Crystal & Space group & Functional & Result \\
\hline
cobalt(IV) oxide (CoO$_2$) & I4/m & r2SCAN+rVV10 & D$_{calc}$ 4.91 g cm⁻³; atomization energy per atom 4.69 eV atom⁻¹ \\
Pb3I5Cl & P2/m & PBE & V/N 60.2 A^3/atom \\